We ran PBEsol+D3(BJ) on Cs2SiAsP (space group #46) and found that its formation energy is -0.53 eV/atom.